{"formula": "Ti2TaNi", "sg": "P4/mmm", "xc": "r2SCAN", "formation energy per atom [eV atom⁻¹]": -0.2}
{"formula": "MgZnCdHgSe4", "sg": "I-4", "xc": "r2SCAN", "formation energy per atom [eV atom⁻¹]": -0.8}
{"formula": "silicon diselenide", "sg": "P4_12_12", "xc": "PBEsol", "formation energy per atom [eV atom⁻¹]": -0.1, "expt.": "SiSe2 (phase not stated): formation enthalpy = -177.6 kJ/mol, or -0.6136 eV/atom (single crystal, 298.15 K, fluorine combustion calorimetry)"}
{"formula": "Ba2ZnCuAl6", "sg": "R-3m", "xc": "rev-vdW-DF2", "remark": "doubtful: it includes the strain energy of another functional's geometry", "formation energy per atom [eV atom⁻¹]": -0.1}